According to r2SCAN+D3(BJ), In3GaSe2S2 in Cm (at 3 GPa) has a distance from Se to its farthest first-shell neighbor of 2.694 Å and a relative volume variation of -9.998 %. At the GGA-PBEsol level, tetragonal CaZn2Ga4 in I4/mmm shows a volume of 18 Å3/atom. According to HSEsol, monoclinic ZnSnS2 in C2/m (remark: doubtful: the gap is so narrow that the bands may be inverted) has an electron effective mass of 0.24 m_0. According to HSE06 hybrid DFT, trigonal Mg2CdO3 in P-3m1 (P = 6 GPa) has a calculated Eg of 3.8 eV. According to PET-OMat-S (machine-learned potential), orthorhombic TaMo5 in Cmmm (P = 5 GPa) has a lowest zone-center optical phonon frequency (negative if imaginary) of 158.2 cm⁻¹. At the SevenNet-0 (machine-learned potential) level, orthorhombic CoCuPd8 in Cmmm (P = 3 GPa) (remark: without LO-TO splitting) shows an ω_max(Γ) of 224 cm⁻¹. At the LAK level, BaAu in P63/mmc (on the lattice of BaIr) shows a calculated Eg of 0.0 eV. According to HSE06 hybrid DFT, cubic ZnPd2In in Fm-3m has an electronic density of states near the Fermi level (within about 0.2 eV) of 0.297 states/eV per atom and a ⟨vF⟩ of 12.07 10⁵ m/s. At the AM05 level, MgRh2Ga in Fm-3m shows an electronic density of states near the Fermi level (within about 0.2 eV) of 0.297 states/eV per atom and a ⟨vF⟩ of 7.584 10⁵ m/s. At the r2SCAN meta-GGA level, tetragonal Mg3Si2 in P4/mbm shows a crystal density of 2.252 g cm⁻³, a mean nearest-neighbor separation of 2.607 Å, a lattice parameter a of 6.890 Å, a c lattice constant of 4.009 Å and an avg. 1NN shell distance (Mg site) of 2.838 Å. According to r2SCAN meta-GGA, wurtzite-derived Zn3MoN4 ((001) plane strained biaxially by -3%, remaining dimensions unchanged) has an average in-plane stress (σxx + σyy)/2 (tensile > 0) of -12.68 GPa. According to GGA-PBEsol, hexagonal KAlSi in P63/mmc has a c13 of 5.63 GPa, a c33 of 40.74 GPa, a c44 of 13.18 GPa, a νH of 0.215, a polycrystalline longitudinal sound velocity of 5.966 km s⁻¹ and a polycrystalline transverse sound velocity of 3.594 km s⁻¹. According to r2SCAN meta-GGA, cubic MgCd3O4 in P-43m (+1.5% strain along [110], no Poisson relaxation) has a lowest zone-center optical phonon frequency (negative if imaginary) of 81.37 cm⁻¹. According to PET-OMat-S (machine-learned potential), tetragonal EuAg2Si2 in I4/mmm (remark: without LO-TO splitting) has an ω_max(Γ) of 423 cm⁻¹. At the HSE06 hybrid DFT level, rhombohedral Sb3Te2 in R-3m (remark: without LO-TO splitting) shows an ω_max(Γ) of 173 cm⁻¹. According to r2SCAN meta-GGA, PbCdSn2S4 in C2/m has a S-site bond length averaged over the 6 nearest neighbours of 2.909 Å.